DFT results

Within DD-RSH-CAM, S (sulphur) (space group I222, No. 23) is found to have a computed energy by which the lowest direct gap exceeds the band gap with the DD-RSH-CAM functional of 0.14 eV.
Within DD-RSH-CAM, AlPO₄ (aluminium phosphate) (space group I4₁, No. 80) is found to have a computed energy by which the lowest direct gap exceeds the band gap with the DD-RSH-CAM functional of 0.48 eV.
NbO₂F (niobium dioxyfluoride) (space group R3m, No. 160) was studied in DD-RSH-CAM with spin-orbit coupling, where its computed energy by which the lowest direct gap exceeds the band gap with the DD-RSH-CAM functional equals 0.00 eV.
Within DD-RSH-CAM, Ca₃N₂ (calcium nitride) (space group Pnma, No. 62) is found to have a computed energy by which the lowest direct gap exceeds the band gap with the DD-RSH-CAM functional of 0.00 eV.
Within DD-RSH-CAM with spin-orbit coupling, ordered Hg₀.₂₅Cd₀.₇₅Te (space group P4̄3m, No. 215) is found to have a computed energy by which the lowest direct gap exceeds the band gap with the DD-RSH-CAM functional of 0.00 eV.
Within DD-RSH-CAM with spin-orbit coupling, BaTe₂O₇ (space group Imma, No. 74) is found to have a computed energy by which the lowest direct gap exceeds the band gap with the DD-RSH-CAM functional of 0.14 eV.
P₂O₅ (diphosphorus pentoxide) (space group C2, No. 5) was studied in DD-RSH-CAM, where its computed energy by which the lowest direct gap exceeds the band gap with the DD-RSH-CAM functional equals 0.05 eV.
Within DD-RSH-CAM with spin-orbit coupling, NaLiGa2Te4 (space group I-4) is found to have a computed energy by which the lowest direct gap exceeds the band gap with the DD-RSH-CAM functional of 0.02 eV.